With PET-OMAD-S (machine-learned potential), we obtain for ordered Mg0.5Cd0.25Zn0.25O (R3m) a lowest optical-branch frequency at the BZ center (negative for an imaginary mode) of 96.55 1/cm, a lattice thermal conductivity at 300 K, averaged over x, y and z of 5.045 W/m-K, a phonon thermal conductivity κ_ph in the plane normal to c at 300 K of 6.052 W/m-K, a lattice thermal conductivity parallel to c (300 K) of 3.032 W/m-K and an average lattice thermal conductivity of the isotopically pure crystal at 300 K of 5.114 W/m-K.